| compound | space group | method | remark | highest zone-center phonon [cm-1] |
|---|---|---|---|---|
| Ga5N3Se3 | #25 | PET-MAD-S 1.6 (machine-learned potential) | without LO-TO splitting | 625 |
| Nb2Ta2S7Te | #6 | rVV10 | without LO-TO splitting | 374 |
| CaBi3Fe3TiO12 | #146 | MACE-MPA-0 (machine-learned potential) | without LO-TO splitting | 686 |
| AgAuZnSiTe4 | #82 | AM05 | without LO-TO splitting | 336 |
| Sr2SnGeP4 | I-4 | PBEsol | without LO-TO splitting | 374 |
| BiTeF | #156 | rev-vdW-DF2 | without LO-TO splitting | 172 |
| WInCl6 | F-43m | PET-MAD-S 1.6 (machine-learned potential) | without LO-TO splitting | 380 |
| InGa4N3Bi2 | #160 | MACE-MPA-0 (machine-learned potential) | without LO-TO splitting | 601 |
| TaTiPt2 | #123 | PET-OMat-S (machine-learned potential) | without LO-TO splitting | 181 |
| BaTeBr6 | #12 | r2SCAN | without LO-TO splitting | 183 |
| InScGe2O7 | #5 | MACE-MPA-0+D3(BJ) (machine-learned potential) | without LO-TO splitting | 913 |
| FeCoPd4Pt10 | #12 | EAM (force field) | without LO-TO splitting | 219 |
| Pt2GaSn | Fdd2 | PBEsol | without LO-TO splitting | 221 |
| LuCr2AlO6 | #146 | HSEsol | without LO-TO splitting | 722 |
| Ni2Ti3Cu3Al2 | #6 | EAM (force field) | without LO-TO splitting | 301 |
| BaLaSn2O6 | #123 | PET-OMat-S (machine-learned potential) | without LO-TO splitting | 597 |